Calculated properties

With DFT (LDA), we obtain for the (110) surface of BaSrAgBi (F-43m) (5.7 Å thick layer) an ionization potential of 2.54 eV.
With BEEF-vdW, we obtain for Fe substituting for Co (site 1 of 3) in Co7B3 (P63mc) (1 in 28) a density of states within about 0.4 eV of the Fermi energy of 0.976 states/eV per atom, a spin polarization near E$_{F}$ of -56.56 %, a total spin moment m$_{s}$ of the cell of 30.22 μB and a max. atomic spin moment m$_{s}$ of 2.022 μB.
With hybrid DFT (HSE06), we obtain for Ca substituting for Cu in T′-La2CuO4 (I4/mmm) (1 in 5) (remark: doubtful: it includes the strain energy of another functional's geometry) an energy of substitution of -4.25 eV.
Calculations on CsKS (P4/nmm) with r2SCAN+D3(BJ) yield a calculated E$_{gap}$ of 2.98 eV.
Calculations on the (11-20) surface of FeCoNi3 (R3m) (8.6 Å film) with DFT (r2SCAN) yield a magnetic moment of 1.41 μ_B/atom.
Calculations on the (100) surface of KAu$_{3}$Sn$_{3}$ (Pmmn) (11.6 Å thick layer) with DFT (r2SCAN) yield a mean nearest-neighbour distance of 2.864 Å, a distance between the top and bottom atomic planes of the slab of 9.968 Å and a shortest interatomic distance of 2.711 Å.
With r2SCAN+SOC, we obtain for V$_\text{C}^{0}$ (next to 3 Si) in Sn$_{2}$Si$_{4}$C$_{3}$Ge$_{3}$ (P1) (cell size N$_{atoms}$ = 24) a density of states within about 0.4 eV of the Fermi energy of 0.181 states/eV per atom.
With MS1, we obtain for the (11-20) surface of LaYGeSe (R3m) (8.4 Å film) (remark: doubtful: it includes the strain energy of another functional's geometry) a surface formation energy of 1.08 J/m2.
Calculations on the (110) surface of Nb$_{3}$Au$_{2}$ (I4/mmm) (7.2 Å thick layer) with vdW-DF2 (remark: doubtful: it includes the strain energy of another functional's geometry) yield a surface formation energy of 1.26 J/m2.
With DFT-PBEsol, we obtain for the (100) surface of Zn$_{2}$SnGeAs$_{4}$ (I-4) (14.4 Å thick layer) a CBM depth below vacuum of 4.57 eV.
With DFT-PBEsol, we obtain for the (010) surface of TiTaO$_{4}$ (P2$_{1}$/c) (9.4 Å thick layer) (remark: doubtful) a surface formation energy of 1.04 J/m2.
With PET-OMAD-S (machine-learned potential), we obtain for V$_\text{S}^{0}$ (next to 3 Hg and 1 Mg) in MgHg$_{3}$Zn$_{2}$S$_{6}$ (Cm) (supercell size: 36 atoms, reference: pure elements) an E$_{f}$ of 1.55 eV.